First-principles data

Bi4Ba8O17 [Cm, No. 8] / DFT (r2SCAN) / per-atom electron population of the occupied O(2p) states: 5.2 / mean energy of the filled oxygen 2p states measured from the valence band edge: -2.23 eV
TmBCO [Pmmm, No. 47] / DFT (r2SCAN) / per-atom electron population of the occupied O(2p) states: 5.1 / occupied O 2p band center relative to the Fermi level: -2.78 eV
ordered PtGa0.75Al0.25 [R3, No. 146] / DFT (r2SCAN) / per-atom electron population of the occupied Al(3p) states: 2.1 / occupied Al 3p band center relative to the Fermi level: -4.75 eV
TlZnGd [P63/mmc, No. 194] / DFT (r2SCAN) / per-atom electron population of the occupied Gd(5d) states: 2.3 / occupied Gd 5d band center relative to the Fermi level: -2.25 eV / per-atom electron population of the occupied Gd(4f) states: 7.0 / occupied Gd 4f band center relative to the Fermi level: -5.82 eV / per-atom electron population of the occupied Zn(3d) states: 9.9 / occupied Zn 3d band center relative to the Fermi level: -7.56 eV
MnPt6In [Fm-3m] / DFT (r2SCAN) / per-atom electron population of the occupied Mn(3d) states: 5.4 / occupied Mn 3d band center relative to the Fermi level: -2.86 eV / per-atom electron population of the occupied Pt(5d) states: 9.0 / occupied Pt 5d band center relative to the Fermi level: -3.26 eV / per-atom electron population of the occupied In(5s) states: 1.1 / occupied In 5s band center relative to the Fermi level: -6.74 eV
ThCN [C2/m, No. 12] / DFT (r2SCAN) / per-atom electron population of the occupied N(2p) states: 3.8 / mean energy of the filled nitrogen 2p states measured from the valence band edge: -1.82 eV
CsP4H7 [P1] / DFT (r2SCAN) / per-atom electron population of the occupied Cs(5p) states: 6.0 / mean energy of the filled cesium 5p states measured from the valence band edge: -8.97 eV / per-atom electron population of the occupied P(3p) states: 3.5 / mean energy of the filled phosphorus 3p states measured from the valence band edge: -3.82 eV / per-atom electron population of the occupied H(1s) states: 0.9 / mean energy of the filled hydrogen 1s states measured from the valence band edge: -6.02 eV
ReErB4 [Pbam, No. 55] / DFT (r2SCAN) / per-atom electron population of the occupied Er(5d) states: 2.1 / occupied Er 5d band center relative to the Fermi level: -4.46 eV / per-atom electron population of the occupied Re(5d) states: 5.7 / occupied Re 5d band center relative to the Fermi level: -3.76 eV / per-atom electron population of the occupied B(2p) states: 2.5 / occupied B 2p band center relative to the Fermi level: -5.17 eV